First-principles data

According to rev-vdW-DF2, interstitial F in the subsurface region of the Ni-terminated δ-Ni2Si (100) surface (axes b < a < c, 1.9 F atoms/nm², most stable site up to 2.15 Å deep) has a frozen-host frequency of the lowest-lying of the three vibrational modes of the fluorine atom of 200 1/cm, a middle of the three vibrational frequencies of F (host atoms fixed) of 236 1/cm and a highest of the three F normal-mode frequencies in a rigid host of 339 1/cm.
According to HSE06 on r2SCAN geometries, an O atom (bonded to 2 In and 2 Zn; 2.60 Å from the defect) at an O vacancy (charge 0; the missing O was bonded to 1 In and 2 Ga; nearest metals Ga at 1.5 Å, Ga at 1.8 Å, In at 2.9 Å, In at 2.9 Å and Zn at 3.2 Å) in amorphous phase of In-Ga-Zn-O with 1:2:1 cation stoichiometry (remark: such values missed their lab check; a learned potential made the glass) has a ¹⁷O NMR quadrupolar coupling parameter C_Q of 2.78 MHz.
According to PBEsol ΔSCF on r2SCAN+rVV10 geometries, a surface Si atom (bonded to 3 N, and to N of the adsorbate; 0.2 Å below the adsorbate-free surface's top heavy atom; Si-N 1.72 to 1.77 Å, Si-adsorbate N 1.84 Å) beside intact adsorbed Sn(NMe2)4 on clean (0001) surface of β-Si3N4 (coverage 0.67 per nm²) (remark: its lab check passed, but had no case like this; the surface is metastable, as it has a lower form) has a Si 2p3/2 core ionization energy (relative to the vacuum level of the surface with no adsorbate, calibrated using one experimental peak) of 107.42 eV and a ΔE_B(Si 2p3/2) relative to the substrate line of 0.69 eV.
At the harmonic transition-state theory on RPBE//rev-vdW-DF2 level, the reaction Si2H6* → SiH3SiH2* + H* on Si-terminated IrSi(011) (axes b < a < c) precovered with 4.4 PF3 per nm² (1.57 nm² cell) (remark: the surface itself rearranges; a bond is so stretched that an adsorbate may be little more than its pieces; the saddle has no imaginary mode on a rigid slab) shows a log₁₀(k_−1/s⁻¹), reverse step, per site with θ = 1 for each reacting adsorbate, T = 300 °C of 13.1.
At the hybrid DFT (HSE06) level, C on O's site next to Ta on Hf's site in HfO2 (Pca21) (charge 0, spin 1/2, on the O site with 3 Hf at a mean 2.10 Å, about C1 symmetry, nucleus: O with 3 Hf at 2.14 to 2.24 Å and 1 Ta at 2.21 Å, 2.74 Å from the atom with the most spin) (remark: this charge is never the stable one; the electron may be partly the host's own) shows a p contribution to the site's PAW-sphere spin magnetisation of 0.027 electrons.
At the RPBE//r2SCAN+rVV10 level, the reaction O-H* + BCl3 + MeNH2 → O-BCl2* + MeNH2·HCl (first ligand exchange) on α-cristobalite SiO2(101) at a hydroxyl coverage of 4.9 nm⁻² (one OH per silanol Si) (1.63 nm² cell) (remark: not checked against measurements) shows a coadsorption energy of the two molecules before reaction (negative when bound) of -1.13 eV, a net energy change from isolated reactants to isolated products of -0.72 eV, a ΔE_rxn from separated reactants to products still adsorbed on the surface of -1.30 eV and a desorption energy of the gas-phase product of 0.58 eV.
At the LC-ωPBE-D3(BJ)/SMD//B3LYP-D4 with no outer waters and a literature proton hydration energy level, the aqueous equilibrium [Cu(CH2N5)2(H2O)3] ⇌ [Cu(CH2N5)2(OH)(H2O)2]⁻ + H⁺ (ligand, in any protonation state: 5-aminotetrazolate) (remark: the same calculation in ωB97M-V/SMD missed its lab check; the method's mean absolute error on like measurements is 4.1 log units) shows a pKa (25 °C) of 9.5.
According to PBEsol ΔSCF on r2SCAN+rVV10 geometries, a surface Si atom (bonded to 3 Si, and to Si of the adsorbate; 0.4 Å below the adsorbate-free surface's top heavy atom) beside reacted SiH2(NEt2)2 (split into C4H12NSi (on Si) and C4H10N (on Si)) on bare Si(100), with buckled dimers (p(2×2)) (coverage 0.42 per nm²) (remark: its lab check passed, but had no case like this; other products may be lower) has a Si 2p3/2 core ionization energy (relative to the vacuum level of the surface with no adsorbate, calibrated using one experimental peak) of 104.46 eV and a ΔE_B(Si 2p3/2) relative to the substrate line of 0.12 eV.
At the r2SCAN+rVV10 level, an isolated slab with 6 metal-atom layers built from bulk P21/c HfO2 in the (001) orientation (2×1 cell, bare, doped with 2 Nd for Hf and 1 O vacancy per 53 Å² cell, dopants in the outermost cation layer) (remark: not checked against measurements; includes a lasting rearrangement of the host) shows a ⟨ECoN⟩ of Nd of 4.65, a mean Nd bond distance of 2.329 angstrom, an average Bader charge on the neodymium atoms of 2.16 e, a closest Nd···Nd contact distance of 4.57 angstrom, a shortest Nd–V_O distance of 2.28 angstrom and a mean change of the bond vectors well away from the dopants of 0.03 angstrom.
According to PBEsol ΔSCF on r2SCAN+rVV10 geometries, a C atom (in C6H18HfN3; bonded to 3 H and N; one of 6 alike) of the adsorbed product of the step Ge-H* + Hf(NMe2)4 → Ge-Hf(NMe2)3* + HNMe2 on Ge(111), with one H on each top Ge atom (coverage 0.80 per nm²) (remark: not checked against measurements; the product may have lower forms) has a core-level C 1s binding-energy shift relative to C bonded to 3 H and N in gaseous Hf(NMe2)4, a mean over 8 such atoms of -0.15 eV.
At the r2SCAN on HSE06 geometries level, Rh on Ga's site in wurtzite GaN (P63mc) (charge +1, spin 1/2, about C1 symmetry, nucleus: Ga with 4 N at 1.94 to 1.99 Å, 3.24 Å from the atom with the most spin) (remark: the isotropic part lacks core polarization; in a test radical the isotropic part was over 25% off the all-electron value) shows a ⁶⁹Ga isotropic hyperfine coupling of 31.7 MHz and an axial hyperfine coupling constant b of ⁶⁹Ga (with A∥ = a + 2b) of 2.61 MHz.
According to harmonic transition-state theory on r2SCAN+rVV10//rev-vdW-DF2, O elimination from adsorbed CO2 to adsorbed CO on Si-terminated Mo3Si(110) already carrying 3.0 CO/nm² (1.35 nm² cell) (remark: the same calculation in rev-vdW-DF2 missed its lab check on clean surfaces' barriers; any barrier to entering the layer is left out) has a log10(reaction probability per collision from the gas) at 300 °C, site blocking by the layer ignored of -2.2.
According to DFT (r2SCAN), a Ga atom (bonded to 4 O; 3.92 Å from the defect) at an O vacancy (charge +2; the missing O was bonded to 3 Ga; nearest metals Ga at 2.2 Å, Ga at 2.3 Å, Ga at 2.4 Å, Ga at 2.9 Å and Ga at 3.3 Å) in amorphous Ga-Zn oxide (Ga:Zn = 5:1) (remark: such values missed their lab check; a learned potential made the glass) has a NQCC C_Q for Ga-71 of 26.9 MHz and an EFG asymmetry parameter η of 0.07.
According to DFT (PBEsol), Ar randomly substituted for Rh in rhodium (Rh) (Fm-3m) (2.9 per 100 lattice sites) has a root mean square deviation (RMSD) of atomic positions from the lattice sites of 0.06 angstrom and an ε_max, largest principal strain against the volume-matched perfect crystal, in any cell, ±2 pp of 0.1 %.
At the r2SCAN+rVV10 level, perovskite BaZrO3:Al,F (1 Al_Zr + 1 F_O per 8 f.u.) (lowest arrangement found, stress-free, space group P4) (remark: not checked against measurements; its symmetry isn't settled) shows a mean bond distance around Ba of 2.938 angstrom, a shortest Ba–ligand distance of 2.863 angstrom, an effective coordination number of Ba of 11.9, a maximum deviation of barium from its ideal crystallographic position of 0.08 angstrom, a mean bond distance around Zr of 2.089 angstrom and a shortest Zr–ligand distance of 1.996 angstrom.
According to optB86b-vdW on r2SCAN geometries, diffusion of interstitial Si in hafnium carbide (HfC) (Fm-3m) (remark: not checked against measurements) has a barrier to long-range 3D migration of 2.28 eV and a solution energy at the highest saddle point, relative to bulk Si of 8.00 eV.
At the DFT (r2SCAN) level, a near-interface C dangling bond (3 × Si back bonds) with SH added, SiO2 on polar 4H-SiC faces (1.0 Å into the 4H-SiC from interface 2, the C face, (000-1), of 4H-SiC against SiO2) (remark: one site in one model; its depth differs with its charge; this method missed its lab check) shows a sulfur-hydrogen bond length, charge state 0 of 1.340 angstrom, a harmonic wavenumber of the S-H stretching vibration for charge state 0 of 2635 1/cm, a S-H stretch wavenumber with anharmonic correction, charge 0 of 2514 1/cm, a harmonic S-D stretch wavenumber at charge state 0 of 1892 1/cm and an anharmonic fundamental S–²H stretch wavenumber, charge state 0 of 1830 1/cm.
According to HSE06 + one-dimensional multiphonon theory, V(Al) in rhombohedral perovskite lanthanum aluminate (net spin 3 μB at charge +2 and 2 μB at charge +1) (remark: the same atoms are lower as another defect; the spin is unsure; the carrier changes its orbital on the way; from an extrapolated curve; such values missed their lab check badly, and real capture can be far faster) has a direct multiphonon-emission cross section for valence-band hole capture at 300 K, q = +1 of 5.3e-17 cm², a direct multiphonon-emission cross section for valence-band hole capture at 150 K, q = +1 of 1.1e-17 cm², a direct multiphonon-emission cross section for valence-band hole capture at 450 K, q = +1 of 1.1e-16 cm², a hole capture coefficient C_p at 300 K by direct multiphonon capture, initial charge state +1 of 3.8e-10 cm³/s and a thermal activation energy of σ_p near 300 K, hole capture by the defect in charge state +1 of 0.05 eV.
According to RPBE on r2SCAN geometries, Cd(Si) in rhodium silicide (RhSi) (Pnma) (remark: not checked against measurements) has a heat of solution of cadmium (references: bulk Cd and bulk Si) of 2.65 eV.
At the PBEsol on r2SCAN+rVV10 geometries level, perovskite SrZrO3 with 6 Sn for Zr in 8 formula units (one quasi-random cell, stress-free, space group P21/m, pseudocubic axes a ≤ b ≤ c) (remark: not checked against measurements) shows an average Born effective charge of Zr along the a axis of 5.57 e, an average Born effective charge of Zr along the b axis of 5.48 e, a ⟨Z*_cc⟩ of Zr of 6.01 e, an average Born effective charge of O along the a axis of -2.40 e, an average Born effective charge of O along the b axis of -2.40 e and a ⟨Z*_cc⟩ of O of -2.41 e.
At the HSE06 on r2SCAN geometries level, MgZnO2:Sn (space group Pmc2₁) with Sn substituting 12.5% of Zn, [Sn_Zn] = 2.6×10²¹ cm⁻³ (ordered alloy, periodic array of neutral dopants, at the undoped r2SCAN lattice, no spin-orbit coupling) (remark: not checked against measurements; the host is distorted throughout the cell) shows a theoretical average energy of the next-to-lowest dopant band within the band gap, referenced to the valence-band maximum of 1.96 eV, a theoretical E − E_V at the bottom of the second-lowest in-gap impurity band of 1.51 eV, a theoretical E_top(second-lowest impurity band, in gap) − E_VBM of 2.09 eV, an occupation of the second-lowest in-gap impurity band of 100 %, a Sn-projected weight of the second-lowest impurity band within the bandgap of 32 % and a tin-neighbour weight of the 2nd-lowest impurity band in the gap of 49 %.
At the HSE06-D3(BJ)//r2SCAN+rVV10 level, the reaction La* + Cl* + NH3(g) → La(NH2)* + HCl(g) at a top La atom (originally bonded to 8 Cl) on LaCl3(10-10) (1.96 nm² cell) (remark: not checked against measurements) shows a ligand uptake energy (negative = exothermic) of 1.27 eV.
According to RPBE on r2SCAN geometries, Y migration by the vacancy mechanism in Ta (Im-3m) (on Ta's site, paired with a vacancy of Ta) (remark: not checked against measurements; may not be converged with the cell's size) has a vacancy–solute binding energy, positive for attraction of 1.03 eV.
At the DFT (r2SCAN) level, a Zn atom (neighbours O at 1.92, 1.93, 1.97 and 1.99 Å; nearest metal Ga at 3.14 Å; 2.4 Å from the defect) at interstitial H (charge +1; as a hydroxyl; nearest metals Zn at 2.4 Å, Ga at 2.4 Å, Zn at 2.6 Å, In at 2.7 Å and Ga at 3.3 Å) in amorphous phase of In-Ga-Zn-O with 1:1:4 cation stoichiometry (remark: not checked against measurements; a learned potential made the glass; includes a lasting rearrangement of the glass; without the cell's charged background, about 0.2 eV higher per unit of positive charge; with the core hole its sign may differ) shows an initial-state Zn 1s core-level binding energy shift relative to the Zn average in the defect-free film of 0.07 eV and a ΔE_B(Zn 1s, initial state) with respect to the same site in the defect-free cell of 0.54 eV.